| Crystal | Symmetry | Functional | m_h at 18° to [100] [m₀] | Hole eff. mass (b direction) [m₀] | m* of holes at 18° from the normal to (001) [m₀] |
|---|---|---|---|---|---|
| RbMn(CN)3 | P21/c | r²SCAN | 2.4 | 2.5 | 3.4 |